Simulation summary

* SiCl4 adsorbed on Si-terminated C54-TiSi2(111) precovered with 8.8 CH3 per nm², 1.36 nm² cell: rev-vdW-DF2 (remark: this method missed its lab check on clean surfaces; the surface itself rearranges; may include a further rebuilding of the surface) adsorption energy (negative if bound) -0.35 eV, change in adsorption energy from the clean surface (positive if weaker) 0.04 eV
* Ru(CO)₅ adsorbed on the CO-precovered Al-terminated RuAl(100) surface (6.2 CO/nm²), 1.61 nm² cell: RPBE//rev-vdW-DF2 (remark: the same calculation in rev-vdW-DF2 missed its lab check on clean surfaces) adsorption energy (negative if bound) 0.15 eV, change in adsorption energy from the clean surface (positive if weaker) 0.55 eV
* SiH3Cl adsorbed on Si-terminated NbSi2(10-12) precovered with 5.2 I per nm², 1.53 nm² cell: r2SCAN+rVV10//rev-vdW-DF2 (remark: the same calculation in rev-vdW-DF2 missed its lab check on clean surfaces) adsorption energy (negative if bound) -0.47 eV
* O₂ on the clean zb-ZnS(110) surface, coverage 0.82 per nm², intact: r2SCAN+rVV10 (remark: this method missed its lab check) adsorption energy (negative if bound) -0.20 eV
* atomic Cl adsorbed on Si-terminated MnP-type RhSi(011) (axes b < a < c) precovered with 4.4 CH2CHCH2 per nm², 1.58 nm² cell: r2SCAN+rVV10//rev-vdW-DF2 (remark: the same calculation in rev-vdW-DF2 missed its lab check on clean surfaces; the layer rearranges into a higher form than its reference, and a lower one may exist) adsorption energy (negative if bound) -3.00 eV, change in adsorption energy from the clean surface (positive if weaker) 0.73 eV
* AlH3(N(CH3)3) adsorbed on Al-terminated γ-TiAl(110) precovered with 6.6 I per nm², 1.37 nm² cell: optB88-vdW//rev-vdW-DF2 (remark: the same calculation in rev-vdW-DF2 missed its lab check on clean surfaces; the layer rearranges into a higher form than its reference, and a lower one may exist; it may split as it lands; may include a further rebuilding of the surface) adsorption energy (negative if bound) -0.81 eV
* SiCl₄ adsorbed on silicon-terminated PtSi(011) (lattice axes b < a < c) with a precoverage of 5.1 Cl per nm², 1.58 nm² cell: rev-vdW-DF2 (remark: this method missed its lab check on clean surfaces) adsorption energy (negative if bound) -0.27 eV, change in adsorption energy from the clean surface (positive if weaker) 0.12 eV
* SiH₂I₂* on NiSi₂(111) (Si-terminated) with 15.6 Ni per nm² pre-adsorbed, 1.15 nm² cell: r2SCAN+rVV10//rev-vdW-DF2 (remark: the same calculation in rev-vdW-DF2 missed its lab check on clean surfaces; an adsorbed state may be short-lived; it may split as it lands) adsorption energy (negative if bound) -3.08 eV
* ZrCl₄/4H-SiC(112̄0) (bare), coverage 0.93 per nm², intact: ωB97M-V//r2SCAN+rVV10 (remark: the same calculation in r2SCAN+rVV10 missed its lab check) adsorption energy (negative if bound) -3.24 eV
* GaEt3 adsorbed on fluorinated bixbyite In2O3(111), with 3.4 bridging F per nm², coverage 0.56 per nm², intact: rev-vdW-DF2//r2SCAN+rVV10 (remark: not checked against measurements; at best metastable, as a reacted form is lower in r2SCAN+rVV10) adsorption energy (negative if bound) -1.02 eV
* NF3 adsorbed on fluorinated bixbyite Y2O3(111), with 3.1 bridging F per nm², coverage 0.52 per nm², intact: HSE06-D3//r2SCAN+rVV10 (remark: not checked against measurements; at best metastable, as a reacted form is lower in r2SCAN+rVV10) adsorption energy (negative if bound) -0.34 eV
* CH₃CH(CH₃)NCH₂ adspecies on the Al termination of NiAl(100): r2SCAN+rVV10//rev-vdW-DF2 (remark: the same calculation in rev-vdW-DF2 missed its lab check) adsorption energy (negative if bound) -2.96 eV, formation energy (against CH4(g), NH3(g) and H2(g)) 1.75 eV